Calculated properties

## Ce3AgGeS7 (space group P63)
HSE06 hybrid DFT results
computed lowest direct bandgap: 2.96 eV